With DD-PBE0 on HSE06 geometries, we obtain for a complex of Zr-site La and Hf-site Y in ordered Hf0.5Zr0.5O2 (space group Pc, monoclinic) (polar orthorhombic phase, Hf and Zr in alternate (001) planes, charge -1, spin 1/2, about C1 symmetry, nucleus: O with 1 Hf at 2.06 Å, 1 O at 2.08 Å, 1 Zr at 2.13 Å and 1 La at 2.33 Å, with the most spin) (remark: this charge is never the stable one) a ¹⁷O isotropic hyperfine coupling constant of -51.9 MHz, an anisotropic ¹⁷O hyperfine coupling constant b (A∥ = a + 2b) of -85.3 MHz, a CQ(¹⁷O) of -8.99 MHz and a spin density integrated over the atom's Voronoi cell of 0.519 electrons.

Calculations on a complex of Si-site P and the N vacancy in beta-Si3N4 (space group P63/m, hexagonal) (on the N site with 3 Si neighbours at a mean 1.74 Å, net spin 0 μB at charge 0 and 1 μB at charge -1) with HSE06 (remark: one charge is never the lowest (negative U); such values missed their lab check) yield a free-to-bound emission linewidth at 0 K (hole capture in charge state -1) of 0.64 eV.

Calculations on an O atom (bonded to 2 In and 1 Ga at 1.93 to 2.13 Å) in amorphous oxide of In and Ga in the atomic ratio 2:1 (defect-free, quenched sample 8) with r²SCAN with semicore states (remark: such values missed their lab check; a learned potential made the glass) yield a ¹⁷O NMR quadrupolar coupling parameter C_Q of 5.67 MHz.

Calculations on the reaction PH3(g) + Cl* → PH2* + HCl(g) (exchange with a surface group; the two bonds swap partners) at a surface Ge atom on Cl-terminated Ge(001)-(2×1) (2.56 nm² cell) with RPBE//r²SCAN+rVV10 (remark: not checked against measurements) yield an activation barrier relative to the adsorbed state of 0.80 eV, a ΔE‡ measured from the infinitely separated reactants of 1.24 eV, a reverse reaction barrier relative to the adsorbed product state of 0.33 eV and an overall kinetic barrier for reaction and desorption (largest cumulative climb between any state and a later one) of 1.24 eV.

With HSE06 on r²SCAN geometries, we obtain for an O atom (of a hydroxyl; neighbours Ga at 1.91 Å (which has 4 O), Ga at 1.93 Å (5 O); H at 0.983 Å; 0.98 Å from the defect) at interstitial H (charge +1; as a hydroxyl; nearest metals Ga at 2.4 Å, Ga at 2.4 Å, Ga at 2.8 Å, Zn at 2.9 Å and Ga at 3.0 Å) in amorphous In-Ga-Zn oxide (In:Ga:Zn = 1:4:1) (remark: such values missed their lab check; a learned potential made the glass) a ¹⁷O NMR quadrupolar coupling parameter C_Q of 6.35 MHz and a η (EFG) of 0.55.

With HSE06, we obtain for a complex of O-site F and Zr-site La in tetragonal ZrSiO4 (space group I41/amd, tetragonal) (charge -1, spin 1/2, about Cs symmetry, nucleus: Si with 4 O at 1.61 to 1.63 Å, 3.66 Å from the atom with the most spin, mean of 2 alike) (remark: this charge is never the stable one; the isotropic part lacks core polarization) a ²⁹Si Fermi contact term of -0.51 MHz and an anisotropic part b of the silicon-29 hyperfine interaction (where A∥ = a + 2b) of -0.59 MHz.

Calculations on a complex of Ga-site B and an interstitial F atom in wurtzite GaN (space group P63mc, hexagonal) (charge -1, C3v symmetry, atom: the defect's F, with 1 B, 4 N and 3 Ga as neighbours) with r²SCAN yield an Einstein wavenumber ν̃_E in the stiffest direction with the remaining atoms held fixed of 808 cm-1, a second-highest vibrational wavenumber from the single-atom partial Hessian (all other atoms frozen) of 255 cm-1 and an Einstein wavenumber along the softest principal axis (all other atoms fixed) of 252 cm-1.

With PBEsol, we obtain for Zn/Ti co-substituted wurtzite AlN with cation-site fractions of 16.7% Zn and 16.7% Ti ((0001) film at 0% biaxial strain, one quasi-random Al32Zn8Ti8N48 cell, lowest unconstrained path found for polarization reversal in 48 formula units) (remark: not checked against measurements) a ferroelectric switching barrier of 87.0 meV per formula unit.

Calculations on La-site Ni in A-La2O3 (net spin 4 μB at charge +1 and 3 μB at charge 0) with HSE06 + one-dimensional multiphonon theory (remark: the same atoms are lower as another defect; the host also self-traps holes; from an extrapolated curve; such values missed their lab check badly, and real capture can be far faster) yield a direct non-radiative multiphonon capture cross-section for holes at 300 K, defect initially in charge state 0 of 4.7e-15 cm², a direct non-radiative multiphonon capture cross-section for holes at 150 K, defect initially in charge state 0 of 6.2e-15 cm², a direct non-radiative multiphonon capture cross-section for holes at 450 K, defect initially in charge state 0 of 3.9e-15 cm², a direct multiphonon rate coefficient for hole capture at T = 300 K into the defect with initial charge q = 0 of 3.7e-08 cm³/s and an Ea(σp) near 300 K, q = 0 before capture of -0.01 eV.

Calculations on the gas-phase ligand exchange RuH2(O)F2 + SiH4 → RuH3(O)F + SiH3F with ωB97X-D3(BJ) (remark: a species has a lower, rearranged form) yield a length of the new ruthenium–hydrogen bond in the first reaction product of 1.57 Å, a Mayer bond order (MBO) of the newly formed Ru–H bond in the first product of 0.89 and a Hirshfeld stockholder charge on the first product's ruthenium atom of 0.62 e.

With HSE06, we obtain for a complex of O-site C and an interstitial Li atom in quartz (SiO2) (space group P3221, trigonal) (charge 0, spin 1/2, about C1 symmetry, nucleus: Si with 3 O at 1.61 to 1.62 Å and 1 C at 1.83 Å, 1.83 Å from the atom with the most spin) (remark: the isotropic part lacks core polarization) a ²⁹Si principal hyperfine coupling constant (smallest in magnitude) of 42.6 MHz, an intermediate-magnitude principal value of the ²⁹Si hyperfine tensor of 45.8 MHz and a largest-magnitude principal component of A(²⁹Si) of 47.0 MHz.

With harmonic transition-state theory on r²SCAN+rVV10//rev-vdW-DF2, we obtain for the reaction CNH* → CN* + H* on Si/Ti-terminated Ti5Si3(0001) (remark: the same calculation in rev-vdW-DF2 missed its lab check on barriers; run without spin, with rev-vdW-DF2's change with spin added; the program warned about an electronic state) a log10 of the site-normalized backward rate constant in s⁻¹ at unit coverages, 300 °C of 3.8.

With DD-PBE0 on HSE06 geometries, we obtain for a complex of O-site N and Zr-site Ta in monoclinic ZrO2 (space group P21/c, monoclinic) (charge +1, spin 1/2, on the O site with 3 Zr at a mean 2.09 Å, about C1 symmetry, nucleus: O with 1 Ta at 2.20 Å and 3 Zr at 2.20 to 2.30 Å, 2.84 Å from the atom with the most spin) (remark: this charge is never the stable one) a ¹⁷O isotropic hyperfine coupling constant of -8.27 MHz, an anisotropic ¹⁷O hyperfine coupling constant b (A∥ = a + 2b) of -3.90 MHz, a CQ(¹⁷O) of -1.77 MHz and a spin density integrated over the atom's Voronoi cell of 0.023 electrons.

With optB88-vdW//rev-vdW-DF2, we obtain for cyclo-C(CH2CH3)CH2CH2CH2CH2_ads at the Al/Ru-terminated RuAl(110) surface (remark: the same calculation in rev-vdW-DF2 missed its lab check; some starts fell apart, so it may be short-lived) a formation energy ΔEf with respect to gaseous CH4 and H2 of 4.57 eV.

With optB88-vdW on rev-vdW-DF2 geometries, we obtain for an ordered monolayer of the alcohol C18H38O (R-OH → RO* + ½ H2, R = octadecyl) on bare Al(111) substrate (4.84 molecules per nm², 1 per cell) (remark: not checked against measurements; noisy by about 0.05 eV) a substrate work function before coating of 4.26 eV.

With PBEsol on HSE06 geometries, we obtain for Si-site Co in zinc-blende Si0.5Ge0.5 (an ordered alloy, charge 0, spin 1/2, about C3v symmetry, nucleus: Si with 4 Ge at 2.40 to 2.41 Å, 3.89 Å from the atom with the most spin, mean of 6 alike) (remark: another electronic state than HSE06's; may be spin-contaminated; the isotropic part lacks core polarization) a ²⁹Si Fermi contact term of 2.12 MHz and an anisotropic part b of the silicon-29 hyperfine interaction (where A∥ = a + 2b) of 0.53 MHz.

Calculations on Cl substituting for Cu at the Σ5 (310)[001] symmetric tilt grain boundary in θ-CuAl2 (1.1 solute atoms per nm²) with r²SCAN + Landauer transport (remark: this method missed its lab check on pure metals' clean boundaries; may include another fault beside the boundary; may not be converged) yield an increase in resistance-area product over the clean boundary of 0.246 fΩ m², a specific resistance of 0.748 fΩ m², a mean electron reflection probability of 40.9 % and a Landauer–Büttiker conductance per unit area of 0.5471 ×10¹⁵ S/m².

Calculations on the reaction Ir(EtCp)(cod)* → Ir(EtCp)* + cod* on Ir(111) precovered with 1.2 (EtCp) per nm² (1.61 nm² cell, cod: 1,5-cyclooctadiene) with RPBE//rev-vdW-DF2 (remark: a lower path, on which other bonds change too, may exist; DFT didn't follow the whole path; the reactant is unbound in this method, so this means little) yield an intrinsic activation energy of the surface step, from the adsorbed reactant of 2.45 eV.

Calculations on a complex of Bi on a lattice site and S on a lattice site in c-Si (charge 0, spin 1/2, about Cs symmetry, nucleus: Si with 4 Si at 2.36 to 2.37 Å, 5.85 Å from the atom with the most spin, mean of 2 alike) with PBEsol on HSE06 geometries (remark: probably depends on the cell's size) yield a spin density integrated over the atom's Voronoi cell of 0.008 electrons.

With r²SCAN on r²SCAN+rVV10 geometries, we obtain for a surface Rh atom (bonded to 9 Rh, and to Cl of the adsorbate; level with the adsorbate-free surface's top heavy atom; one of 4 alike) beside the adsorbed product of the step SiCl4 → SiCl3* + Cl* on adsorbate-free Rh(111) (coverage 1.01 per nm²) (remark: the product may have lower forms) a ground-state Bader charge of Rh of 0.07 e and a Bader atomic charge q(Rh) in the core-hole final state, hole charge counted of -0.05 e.

With r²SCAN+rVV10, we obtain for a ferroelectric o-phase (Pca21) ZrO2 (001) layer between two grounded Ti-terminated TiN (111) contacts (8 cation planes thick, rock-salt TiN strained to fit the film, abrupt single-domain model, polarization counted from cubic fluorite, with 1/2 O added and 1/2 H added for each outermost cation at its top interface, at the top electrode) (remark: this method missed its lab check; a band edge is near the Fermi level in r2SCAN+rVV10, so carriers may spill into the film; includes any change in the interface's bonding) an effective screening length of 0.012 Å.

Calculations on peracetic acid oxidation of the Si–H bond of the Si model cluster SiH(SiH3)(OH)–H in aqueous solution (3 further explicit waters, etchant at 1 mol/L, multistep oxidation) with r²SCAN-D4/SMD//B3LYP-D4 (remark: this method missed its lab check) yield a ΔG of the reactant complex vs. separated reactants (25 °C) of 13.5 kJ mol⁻¹, a relative Gibbs energy of intermediate 1 (adduct, 25 °C, separated reactants = 0) of 58.0 kJ mol⁻¹, a TS2 free energy vs. free reactants (2 H transfers, 25 °C) of 62.7 kJ mol⁻¹, a G_rel of intermediate 2 (adduct, 25 °C, reference: reactants at infinite separation) of 29.0 kJ mol⁻¹, a Gibbs energy of the third transition state relative to the separated reactants (H-O forms, Si-H breaks, O-O breaks and 3 H transfers, 25 °C) of 50.6 kJ/mol and a free energy of the product complex with respect to the isolated reactants at 25 °C of -423.1 kJ mol⁻¹.

With r²SCAN, we obtain for an O atom (bonded to 1 In and 2 Ga; 2.89 Å from the defect) at an O vacancy holding one H (charge +1; as H on metal; the missing O was bonded to 1 In and 2 Ga; nearest metals Ga at 1.6 Å, In at 2.5 Å, Ga at 2.8 Å, Ga at 2.8 Å and In at 3.2 Å) in amorphous multicomponent oxide with In, Ga and Zn cations in a mole ratio of 2:3:1 (remark: such values missed their lab check; a learned potential made the glass; includes a lasting rearrangement of the glass) a ¹⁷O NMR quadrupolar coupling parameter C_Q of 3.86 MHz and a η (EFG) of 0.48.

Calculations on the gas-phase ion-pair formation e⁻ + GaCl2(hfac) → GaCl(hfac)⁺ + Cl⁻ + e⁻ (hfac: hexafluoroacetylacetonato) with B2GP-PLYP-D3(BJ)//ωB97X-D3(BJ) (remark: not checked against measurements) yield a thermochemical reaction threshold ΔE(0 K) of 8.13 eV.